Calculated properties

| crystal | space group | case | functional | vacuum work function [eV] |
|---|---|---|---|---|
| Mo₂Fe intermetallic | Fmmm | (001)-oriented surface, 6.4 Å thick film | PW91 | 4.64 |